Simulation summary

When a substrate-free ZrO2 film with a thickness of 6 cation layers, cut parallel to the (100) plane of the polar Pca21 crystal (polar axis c, 1×2 cell, bare, doped with 1 Ta for Zr and 1 N for O per 51 Å² cell, dopants in the outermost cation layer) is calculated with PBEsol on r2SCAN+rVV10 geometries (remark: not checked against measurements), the Ta substitution energy, monoclinic TaON in, monoclinic ZrO2 out is 0.002 eV per Ta and the vacuum-level offset of the doped film minus that of the undoped film (dopant-side face relative to the opposite face) is -0.26 eV.